DFT results

- FeKCsGeTe4 [I222]: r2SCAN+rVV10 ΔHf -0.58 eV per atom
- ScLuIn6O2 [Fm-3m]: rev-vdW-DF2 (remark: doubtful: it includes the strain energy of another functional's geometry) ΔHf -0.38 eV per atom
- MgKN3O6 [R3]: DFT-LDA (remark: doubtful: it includes the strain energy of another functional's geometry) ΔHf -1.24 eV per atom
- Mg6NPSb2 [Fm-3m]: DFT (PBEsol) ΔHf -0.56 eV per atom
- NiSrSiN [P4/nmm]: DFT (PBEsol) ΔHf -0.88 eV per atom
- MgLaPt [P4/nmm]: r2SCAN+SOC ΔHf -0.90 eV per atom
- SrBaH3Br [C2/m]: DFT (PBEsol) ΔHf -1.06 eV per atom
- Ga3Sc4N7 [R-3m]: vdW-DF2 (remark: doubtful: it includes the strain energy of another functional's geometry) ΔHf -1.01 eV per atom
- PbPt2Zr2Si [R3m]: r2SCAN meta-GGA ΔHf -1.00 eV per atom
- Cd2Rb2SSe2 [C2/m]: PET-OMAD-S (machine-learned potential) ΔHf -0.87 eV per atom
- Sn6SiO8 [F-43m]: DFT (PBEsol) ΔHf -1.64 eV per atom
- Cd2GeO4 [I-42m]: AM05 ΔHf -1.27 eV per atom